compound, space group, theory, result
La2Pd4In5, Fmmm, r²SCAN, resistivity times mean free path along worst axis 36.2 ×10⁻¹⁶ Ω m²
Th₂Cd₃Pb₃, "Pmmm, No. 47", r²SCAN, resistivity times mean free path along worst axis 15.5 ×10⁻¹⁶ Ω m²
NiSiAsO, "P4/nmm, No. 129", r²SCAN, resistivity times mean free path along worst axis 36.4 ×10⁻¹⁶ Ω m²
Nb₅Ru₆Pd, "Immm, No. 71", r²SCAN, resistivity times mean free path along worst axis 23.4 ×10⁻¹⁶ Ω m²
Ta₂V₃Mo₆, "C2/m, No. 12", r²SCAN, resistivity times mean free path along worst axis 13.8 ×10⁻¹⁶ Ω m²
MoMnGaC, "P-6m2, No. 187", r²SCAN, resistivity times mean free path along worst axis 24.7 ×10⁻¹⁶ Ω m²
ScMgMo, "P4/nmm, No. 129", r²SCAN, resistivity times mean free path along worst axis 22.9 ×10⁻¹⁶ Ω m²
Hf₃Zr₄P₈, "C2/m, No. 12", r²SCAN, resistivity times mean free path along worst axis 15.2 ×10⁻¹⁶ Ω m²
Y₆Sc₂Mg, "P4₂/mnm, No. 136", r²SCAN, resistivity times mean free path along worst axis 70.6 ×10⁻¹⁶ Ω m²; spin polarisation of current 2 %
TaNb2Ru5B2, P4/mbm, r²SCAN, resistivity times mean free path along worst axis 96.0 ×10⁻¹⁶ Ω m²
Zr5Si2Bi, I4/mcm, r²SCAN, resistivity times mean free path along worst axis 25.4 ×10⁻¹⁶ Ω m²
Ag6SeF12, R-3, r²SCAN, resistivity times mean free path along worst axis 135 ×10⁻¹⁶ Ω m²; spin polarisation of current -100 %
MgHf2ZrRh4, R-3m, r²SCAN, resistivity times mean free path along worst axis 10.4 ×10⁻¹⁶ Ω m²
Tb₂Mn₃Cu₉P₇, "P-6, No. 174", r²SCAN, resistivity times mean free path along worst axis 217 ×10⁻¹⁶ Ω m²; spin polarisation of current -7 %
TaGaAl₂, "I4/mmm, No. 139", r²SCAN, resistivity times mean free path along worst axis 62.1 ×10⁻¹⁶ Ω m²
Y₂PSe, "R-3m, No. 166", r²SCAN, resistivity times mean free path along worst axis 25.0 ×10⁻¹⁶ Ω m²
NaMo₆Se₈, "R-3, No. 148", r²SCAN, resistivity times mean free path along worst axis 72.8 ×10⁻¹⁶ Ω m²
Ba₃Al₂Ge₃, "Cmcm, No. 63", r²SCAN, resistivity times mean free path along worst axis 172 ×10⁻¹⁶ Ω m²
Ni₃Cu₂Ge, "Cmmm, No. 65", r²SCAN, resistivity times mean free path along worst axis 18.1 ×10⁻¹⁶ Ω m²
Y₃NbPt₁₂, "P4/mmm, No. 123", r²SCAN, resistivity times mean free path along worst axis 21.7 ×10⁻¹⁶ Ω m²
Sr2CoRu3Si4, P-4m2, r²SCAN, resistivity times mean free path along worst axis 20.4 ×10⁻¹⁶ Ω m²
MgPtZn₂, "Pnma, No. 62", r²SCAN, resistivity times mean free path along worst axis 15.3 ×10⁻¹⁶ Ω m²
ZrBe₂, "P6/mmm, No. 191", r²SCAN, resistivity times mean free path along worst axis 12.4 ×10⁻¹⁶ Ω m²
Y₂CoGa, "P2₁/m, No. 11", r²SCAN, resistivity times mean free path along worst axis 56.0 ×10⁻¹⁶ Ω m²
VRh₂Pt₆, "C2/m, No. 12", r²SCAN, resistivity times mean free path along worst axis 10.6 ×10⁻¹⁶ Ω m²; spin polarisation of current -8 %
V13Mo2, P-1, r²SCAN, resistivity times mean free path along worst axis 12.1 ×10⁻¹⁶ Ω m²; spin polarisation of current -12 %
Sr12MgZn5, Immm, r²SCAN, resistivity times mean free path along worst axis 47.7 ×10⁻¹⁶ Ω m²; spin polarisation of current 9 %
BaLaPd2Zn2, P-3m1, r²SCAN, resistivity times mean free path along worst axis 27.3 ×10⁻¹⁶ Ω m²
NbNiAs2, Pnma, r²SCAN, resistivity times mean free path along worst axis 30.7 ×10⁻¹⁶ Ω m²
NiRhP₆, "C2/m, No. 12", r²SCAN, resistivity times mean free path along worst axis 43.8 ×10⁻¹⁶ Ω m²; spin polarisation of current -4 %
CaAu₂Ga₄, "Pnma, No. 62", r²SCAN, resistivity times mean free path along worst axis 35.5 ×10⁻¹⁶ Ω m²
BaCuSn2Se4, Cmcm, r2SCAN+rVV10, resistivity times mean free path along worst axis 60.0 ×10⁻¹⁶ Ω m²